the CoPd₃Si₈ (221) surface [Pm3̄m] (non-spin-polarized) was studied in r2SCAN, where its surface energy per unit area equals 1.03 J m⁻².